Calculated properties

Within LDA, Cu3IrNbRu3 (P3m1) (remark: doubtful: it includes the strain energy of another functional's geometry) is found to have a mixing energy relative to Cu3Ru3Ir2 and Cu3Ru3Nb2 in the P-3m1 structure of 15.97 meV atom⁻¹.